Computed values

Task: estimate the r2SCAN+U result for Cs2Co2O5 (C2/m, #12).
Answer: net magnetic moment μ 0.00 μB per atom

Q: What does DFT-r2SCAN give for D022 VNi3?
A: The net magnetic moment μ is 0.00 μB per atom.

Q: What does DFT-r2SCAN give for CaTa2O6 (C2/c, #15)?
A: The calculated minimum direct band gap is 3.17 eV.

Task: estimate the r2SCAN+rVV10 result for LiIrPtZn (I4/mmm, #139) (remark: the magnetic order is undecided).
Answer: net magnetic moment μ 0.08 μB per atom